Crystal; Symmetry; Case; Method; Result
lead aluminate (PbAl₂O₄); Ama2; -; r²SCAN; bulk modulus 75 GPa
KCN₄HO₅; Cc; neutral N vacancy (site 3 of 4), 24-site supercell; PBEsol+SOC; "net spin moment of the cell 1 μB; largest spin moment on one atom 0.396 μB; largest orbital moment on one atom, in size 0.001 μB"